DFT results

We ran r2SCAN+rVV10 on tetragonal Ca2SnGeF8 [P4mm] and found that its ρ is 4.267 g/cm3, its avg. NN distance r_NN is 2.155 Å, its unit-cell parameter a is 4.118 Å, its length of lattice vector c is 9.715 Å and its mean distance between the calcium site and the 4 closest atoms is 2.334 Å.
When tetragonal Ba3Sc2O6 [I4/mmm] is calculated with PBEsol, the ρ is 5.524 g/cm3, the avg. NN distance r_NN is 2.195 Å, the unit-cell parameter a is 4.121 Å and the mean distance between the scandium site and the 5 closest atoms is 2.064 Å.
When AgS [F-43m] is calculated with PBE, the ρ is 5.033 g/cm3, the avg. NN distance r_NN is 2.466 Å, the unit-cell parameter a is 5.694 Å and the mean distance between the sulfur site and the 4 closest atoms is 2.466 Å.
We ran PBE on orthorhombic CuCo3 [Cmmm] and found that its ρ is 8.954 g/cm3, its avg. NN distance r_NN is 2.495 Å, its unit-cell parameter a is 5.010 Å, its b is 7.130 Å, its length of lattice vector c is 2.495 Å and its mean distance between the copper site and the 12 closest atoms is 2.507 Å.
We ran LDA on tetragonal PtAg2Au3 [P4mm] and found that its ρ is 17.23 g/cm3, its avg. NN distance r_NN is 2.811 Å, its unit-cell parameter a is 2.826 Å, its length of lattice vector c is 12.09 Å and its average Au-site bond length (first coordination sphere) is 2.911 Å.
When cubic C [Fd-3m] is calculated with rev-vdW-DF2, the ρ is 3.511 g/cm3, the avg. NN distance r_NN is 1.545 Å, the unit-cell parameter a is 3.569 Å and the shortest distance between carbon and a neighbouring atom is 1.545 Å. When it is measured, the density is 3.52 g/cm³ (diamond, 300 K) and a = 3.567 Å (diamond structure, normal conditions).
We ran PBE on cubic AgPO3 [Fd-3m] and found that its ρ is 6.191 g/cm3, its avg. NN distance r_NN is 1.876 Å, its unit-cell parameter a is 9.290 Å and its mean distance between the phosphorus site and the 6 closest atoms is 1.752 Å.
When GeAl2SnO6 [R3] is calculated with PBE, the ρ is 5.302 g/cm3, the avg. NN distance r_NN is 1.958 Å, the unit-cell parameter a is 5.213 Å, the length of lattice vector c is 13.62 Å and the mean distance between the germanium site and the 6 closest atoms is 2.325 Å.
We ran PBE on Heusler Co2MnSi [Fm-3m] and found that its ρ is 7.486 g/cm3, its avg. NN distance r_NN is 2.437 Å, its unit-cell parameter a is 5.628 Å and its mean distance between the manganese site and the 8 closest atoms is 2.437 Å. As measured, it has a = 5.645 Å (Heusler).
We ran r²SCAN on orthorhombic Sn2SiGeS8 [Pmmm] and found that its ρ is 3.855 g/cm3, its avg. NN distance r_NN is 2.400 Å, its unit-cell parameter a is 3.562 Å, its b is 8.391 Å, its length of lattice vector c is 8.571 Å and its average S-site bond length (first coordination sphere) is 2.478 Å.
We ran PBE on C15 TaV2 [Fd-3m] (+1.5% uniaxial strain along [001]) and found that its ρ is 10.28 g/cm3, its avg. NN distance r_NN is 2.657 Å, its minimum first-shell distance around Ta is 2.950 Å, its d_max from Ta to its first coordination shell is 3.096 Å and its ⟨ε_⊥⟩ is -0.568 %.
We ran PBE+D3(BJ) on trigonal ReSTe [P-3m1] and found that its ρ is 9.460 g/cm3, its avg. NN distance r_NN is 2.553 Å, its unit-cell parameter a is 3.317 Å, its length of lattice vector c is 25.50 Å and its mean distance between the rhenium site and the 6 closest atoms is 2.554 Å.
When monoclinic PdNiGe2 [P2_1/m] is calculated with PBEsol, the ρ is 8.881 g/cm3, the avg. NN distance r_NN is 2.387 Å, the unit-cell parameter a is 5.522 Å, the b is 3.507 Å, the length of lattice vector c is 5.993 Å and the ∠(a, c) of the conventional cell is 90.27 deg.
When cuprite Cu2O (-1.2% biaxial strain in the (001) plane) is calculated with PBEsol, the ρ is 6.315 g/cm3, the avg. NN distance r_NN is 1.829 Å, the minimum first-shell distance around Cu is 1.829 Å and the d_max from Cu to its first coordination shell is 1.829 Å. As measured, unstrained Cu2O (cubic, Pn-3m) has a density of 6 g/cm³.
When RuNbO4 [Cmmm] is calculated with PBE, the ρ is 6.225 g/cm3, the avg. NN distance r_NN is 2.015 Å, the unit-cell parameter a is 6.700 Å, the b is 6.740 Å, the length of lattice vector c is 3.047 Å and the mean distance between the ruthenium site and the 6 closest atoms is 2.036 Å.
When orthorhombic Pt3Cd3Ge2 [Pmm2] is calculated with PBEsol, the ρ is 12.31 g/cm3, the avg. NN distance r_NN is 2.649 Å, the unit-cell parameter a is 4.000 Å, the b is 6.817 Å, the length of lattice vector c is 5.281 Å and the average Ge-site bond length (first coordination sphere) is 2.937 Å.